DFT results

Crystal	System	Theory	Remark	Lattice parameter a [angstrom]	c-axis lattice parameter [angstrom]
w-Al<sub>0.75</sub>Sc<sub>0.25</sub>N with 6.25% Si and 2.08% compensating vacancies on the cation sublattice	(0001) film at 0% biaxial strain, one quasi-random Al32Sc12Si3N48 cell	PBEsol	not checked against measurements	3.218	4.986